Computed values

ScAlN<sub>2</sub> in P4/nmm, no. 129 / SCAN (remark: doubtful: it includes the strain energy of another functional's geometry) / formation energy from the elements -1.77 eV/atom